DFT-r2SCAN run on CeO2(311) surface (Fm-3m, no. 225), fluorite structure, 16.4 Å thick slab, relaxed (1×1) surface cell, cleaved between atomic planes 0.82 Å apart, O-terminated on both sides (remark: the clean faces are a reconstruction, which may need heat to form; may be a surface state) finished: depth of the highest filled level below the vacuum level = 6.97 eV
LAK on r²SCAN geometries run on amorphous In-Ga-Zn oxide (In:Ga:Zn = 1:3:2), Ga atom (bonded to 4 O; 1.90 Å from the defect) at an O vacancy (charge +2; the missing O was bonded to 2 Ga and 1 Zn; nearest metals Ga at 1.9 Å, Zn at 2.6 Å, Ga at 2.6 Å, Ga at 3.3 Å and Zn at 3.4 Å) (remark: such values missed their lab check; a learned potential made the glass) finished: quadrupole coupling C_Q of ⁷¹Ga = 17.5 MHz